First-principles data

- KLiCdTe₂ (P3m1, trigonal): r2SCAN meta-GGA average κL at 300 K 1.770 W/(m·K), in-plane (⊥ c) lattice thermal conductivity at 300 K 2.155 W/(m·K), phonon thermal conductivity along the c-axis at 300 K 1.000 W/(m·K), κl,avg (300 K, no isotope scattering) 1.800 W/(m·K)
- GaSb (R-3m), +2% uniaxial strain along [0001]: r2SCAN meta-GGA average volume per atom 29 Å³ per atom
- La₄Pd₃O₈ (I4/mmm, tetragonal): GGA-PBEsol minimum optical phonon frequency ω_min at the Γ point (imaginary modes negative) 21.73 cm-1
- ZrAuAl (P6₃/mmc, hexagonal), -1.5% [112̄0] uniaxial strain: r2SCAN meta-GGA (remark: without LO-TO splitting) maximum zone-center phonon frequency (no LO-TO splitting) 342 cm-1
- KScMnCl₆ (P312, trigonal): r2SCAN meta-GGA (remark: without LO-TO splitting) maximum zone-center phonon frequency (no LO-TO splitting) 314 cm-1
- zirconium disulfide (R3̄m, rhombohedral): r2SCAN+D3(BJ) average volume per atom 23 Å³ per atom
- CaLaPdZn (F-43m): GGA-PBEsol minimum optical phonon frequency ω_min at the Γ point (imaginary modes negative) 59.40 cm-1, EPC constant λ 0.541, mean free path le of conduction electrons at 300 K 4.396 nm
- Ca₂NiPd (Fm3̄m, cubic): r2SCAN meta-GGA calculated density 4.939 g/cm³, avg. NN distance rNN 2.992 Å, unit-cell parameter a 6.909 Å, average distance from the Ni site to its 8 nearest neighbors 2.992 Å
- Li₃RhO₄ (Cmmm, orthorhombic): DFT-LDA (remark: not the ground state) formation energy from the elements -1.8 eV/atom
- MoAl₂ (P2/m, monoclinic), lattice fixed to that of TiAl₂: r2SCAN meta-GGA avg. NN distance rNN 2.658 Å, average distance from the Mo site to its 12 nearest neighbors 2.830 Å
- CdHgTeSe (Cm): PET-MAD-S 1.6 (machine-learned potential) (remark: without LO-TO splitting) maximum zone-center phonon frequency (no LO-TO splitting) 172 cm-1
- Cu₃PtCd₈ (Pm3̄m, cubic): HSE06 hybrid DFT formation energy from the elements 0.0 eV/atom
- Ba2SrPbTe2S2 (P2/m): HSE06 hybrid DFT computed band gap 2.7 eV
- AuMg₅ (P6̄2m, hexagonal): r2SCAN meta-GGA (remark: without LO-TO splitting) maximum zone-center phonon frequency (no LO-TO splitting) 302 cm-1
- MgHgGe₂As₄ (I4̄, tetragonal): PET-OMat-S (machine-learned potential) formation energy from the elements -0.1 eV/atom
- Pd2AgAu (P2/m): SevenNet-0 (machine-learned potential) (remark: without LO-TO splitting) maximum zone-center phonon frequency (no LO-TO splitting) 177 cm-1
- Ca₂PdCuP₂ (P6̄m2, hexagonal): r2SCAN meta-GGA (remark: doubtful: the k-mesh, or the interpolation on it, may be too coarse) phonon contribution to the c-axis resistivity at 300 K 5298 μΩ·cm
- LiYAl₄ (P3̄m1, trigonal): HSE06 hybrid DFT electronic density of states near the Fermi level (within about 0.4 eV) 0.345 states/eV per atom
- KSnP (P3m1): r2SCAN meta-GGA calculated density 3.507 g/cm³, avg. NN distance rNN 2.828 Å, unit-cell parameter a 4.000 Å, unit-cell parameter c 6.451 Å, average distance from the K site to its 3 nearest neighbors 3.214 Å
- Ba₂Tl₂O₅ (Ima2, orthorhombic), ε_biax = +2.4% in the (001) plane, all other strains zero: r2SCAN meta-GGA E_strain 12.74 meV atom⁻¹, average in-plane normal stress (+ tensile, − compressive) 4.396 GPa
- EuMnSbF (Pmmn): SOGGA11-X computed min. direct gap 2.874 eV, largest local magnetic moment (spin contribution) 6.758 μ_B
- hexagonal gallium(II) sulfide, under +3.38% shear between [11̄00] and [112̄0]: r2SCAN+D3(BJ) E_strain 3.486 meV atom⁻¹, tangential stress 1.538 GPa
- pentacopper silicide (P6̄2m, hexagonal): GGA-PBEsol (remark: without LO-TO splitting) maximum zone-center phonon frequency (no LO-TO splitting) 299 cm-1
- Rb2Sb2STe3 (P1): AK13 electron effective mass m* 0.80 m_0
- TiTa5C3 (R3): r2SCAN+SOC formation energy from the elements -0.8 eV/atom
- Be₂CuGaS₄ (I4̄2m, tetragonal): GW (G0W0 from PBEsol) computed band gap 3.2 eV
- MoPt₂Ni (P4/mmm, tetragonal): LDA+SOC electronic density of states near the Fermi level (within about 0.2 eV) 1.083 states/eV per atom
- Ca₂SnSb₂ (Immm, orthorhombic): GGA-PBEsol electronic density of states near the Fermi level (within about 0.2 eV) 0.367 states/eV per atom, G_VRH 25.43 GPa, Young's modulus (Voigt–Reuss–Hill average) 64.47 GPa, VRH Poisson's ratio 0.268, polycrystalline longitudinal sound velocity 3.942 km/s, polycrystalline transverse sound velocity 2.220 km/s
- ZrFe₄Au (F4̄3m, cubic), (001) in-plane biaxial strain of -0.5%: HSE06 hybrid DFT average volume per atom 15 Å³ per atom
- SrLaZn₂Sb₂ (P3̄m1, trigonal), lattice fixed to that of SrLaCu₂Sb₂: GGA-PBEsol (remark: doubtful) Drude plasma energy ħω_p along the c axis 3.353 eV, ρλ product along [001] 17.93 10⁻¹⁶ Ω m²
- CaAgZnAl₂ (Imm2, orthorhombic): HSE12s+SOC computed band gap 0.0 eV
- Zr4SeS3 (I4mm): HSE06 hybrid DFT computed band gap 0.0 eV